{"compound": "the gas-phase ion-pair formation e⁻ + Cu(NH2) → Cu⁺ + NH2⁻ + e⁻", "method": "B2GP-PLYP-D3(BJ)//ωB97X-D3(BJ)", "remark": "not checked against measurements", "0 K thermochemical limit for the reaction [eV]": 9.72}
{"compound": "electron-induced loss of a singly charged oxygen cation from gas-phase AsO2(OH) leaving neutral AsO(OH) and 2 free electrons", "method": "ωB97M-V//ωB97X-D3(BJ)", "remark": "not checked against measurements", "0 K thermochemical limit for the reaction [eV]": 16.50}